We ran ωB97X-D3(BJ) on the transition state of the gas-phase ligand exchange Hf(N(CH3)2)4 + BCl3 → Hf(N(CH3)2)3Cl + BCl2N(CH3)2 (singlet path, step 2 of 2) and found that its Hf–N distance (bond broken in the reaction) is 2.53 angstrom, its Hf-N Mayer bond order (bond broken by the reaction) is 0.23, its B–Cl distance (bond broken in the reaction) is 2.58 angstrom, its B-Cl Mayer bond order (bond broken by the reaction) is 0.23, its r_Hf–Cl (bond formed during the reaction) is 2.49 angstrom and its Mayer bond order for the hafnium–chlorine bond established in the course of the reaction is 0.76. When an intermediate of the gas-phase ligand exchange Hf(N(CH3)2)3Cp + BH3 → HfH(N(CH3)2)2Cp + BH2N(CH3)2 (2S+1 = 1, both reactant-side and product-side bonds present) is calculated with ωB97X-D3(BJ), the Hf–N distance (bond broken in the reaction) is 2.32 angstrom, the Hf-N Mayer bond order (bond broken by the reaction) is 0.46, the B–H distance (bond broken in the reaction) is 1.25 angstrom, the B-H Mayer bond order (bond broken by the reaction) is 0.75, the r_Hf–H (bond formed during the reaction) is 2.22 angstrom and the Mayer bond order for the hafnium–hydrogen bond established in the course of the reaction is 0.20.